Calculated properties

Zr3Se2S4 [P-1] / r2SCAN+D3(BJ) / E$_{form}$ -1.77 eV/atom
YGaAl$_2$N$_4$ [P3m1] / PET-OMat-S (machine-learned potential) / E$_{form}$ -1.08 eV/atom
Ba$_3$BPO$_7$ [P6$_3$mc] / DFT (PBEsol) (remark: doubtful: it includes the strain energy of another functional's geometry) / E$_{form}$ -2.93 eV/atom
ZrTiCoSi$_2$ [I$\bar{4}$m2] / PET-OMat-S (machine-learned potential) / E$_{form}$ -0.66 eV/atom
Ta2N [P63/mmc] / DFT (PBE) / E$_{form}$ -0.69 eV/atom [expt.: Ta2N (hexagonal): formation enthalpy -64.7 kcal/mol (298 K)]
TaMoS$_4$ [Pm] / optB88-vdW / E$_{form}$ -1.19 eV/atom
HfCo6Ge6 [P6/mmm] / DFT (PBEsol) / E$_{form}$ -0.39 eV/atom
NiCo$_2$Ge$_2$ [P3m1] / MACE-MPA-0 (machine-learned potential) / E$_{form}$ -0.16 eV/atom
InAl$_2$AsP$_2$ [Cm] / PET-OMAD-S (machine-learned potential) / E$_{form}$ -0.41 eV/atom
CdSnSe$_2$ [P4mm] / MACE-MPA-0 (machine-learned potential) (remark: doubtful: it includes the strain energy of another functional's geometry) / E$_{form}$ -0.26 eV/atom
ScTi6Mo [P-6m2] / DFT-LDA / E$_{form}$ 0.09 eV/atom
PdPt$_3$Ge$_2$Si$_2$ [Pm] / DFT (PBE) (remark: doubtful: it includes the strain energy of another functional's geometry) / E$_{form}$ -0.52 eV/atom
W$_4$BS [I$\bar{4}$m2] / PET-MAD-S 1.6 (machine-learned potential) / E$_{form}$ 0.43 eV/atom
Hf$_3$SiCN$_3$ [P4mm] / r2SCAN meta-GGA / E$_{form}$ -1.19 eV/atom
Gd2Sm7Co6 [R-3] / PBE+U / E$_{form}$ -0.10 eV/atom
SbNbTe$_5$ [Pm] / PET-OMat-S (machine-learned potential) / E$_{form}$ 0.06 eV/atom